Al₄As₄GaP (Imm2, no. 44) was studied in vdW-DF-cx (remark: doubtful: it includes the strain energy of another functional's geometry), where its formation energy equals -0.44 eV atom⁻¹. C₃Hf₄N₃Y₂ (P2/m, no. 10) was studied in r2SCAN, where its formation energy equals -1.55 eV atom⁻¹. Within LDA, Ge₃Pd₃RuSi (Pm, no. 6) (remark: doubtful: it includes the strain energy of another functional's geometry) is found to have a formation energy of -0.49 eV atom⁻¹. Within PET-OMAD-S (machine-learned potential), Cd₂Hg₂Se₂Te₃Zn (Cm, no. 8) is found to have a formation energy of -0.33 eV atom⁻¹. Within PBEsol, YAgIn (P-62m) is found to have a formation energy of -0.50 eV atom⁻¹. BaSr2Mg2As4 (C2/m) was studied in vdW-DF3-opt2 (remark: doubtful: it includes the strain energy of another functional's geometry), where its formation energy equals -1.01 eV atom⁻¹. Within PET-OMat-S (machine-learned potential), Cs2TcBr4I2 (I4/mmm) is found to have a formation energy of -1.16 eV atom⁻¹. Ga2Al2BN5 (Imm2) was studied in HSE06, where its formation energy equals -0.86 eV atom⁻¹. Ge₄La₄PbSn (P4/m, no. 83) was studied in MS-PBEl, where its formation energy equals -0.84 eV atom⁻¹. Within HSE06, AgCoCu₂In (Cmcm, no. 63) (remark: doubtful: it includes the strain energy of another functional's geometry) is found to have a formation energy of 0.04 eV atom⁻¹. MgO₆Ta₂ (C2/m, no. 12) was studied in r2SCAN, where its formation energy equals -3.08 eV atom⁻¹. Within PBEsol, Cl₁₂MoRb₂W (R-3m, no. 166) is found to have a formation energy of -1.20 eV atom⁻¹.